| Formula | Symmetry | Case | Method | Remark | Result |
|---|---|---|---|---|---|
| Li2C2N2SeS | P1 | P1 order with 67% unlike pairs | r²SCAN | doubtful: the cell isn't fully relaxed | directionally averaged hole effective mass (harmonic mean) 1.472 m_0; energy relative to the ordered Pm structure -0.410 meV/atom |
| V2CrIr2CuGa2 | P-4m2 | - | v2-sregTM | - | electronic density of states near the Fermi level (within about 0.2 eV) 0.470 states/eV per atom |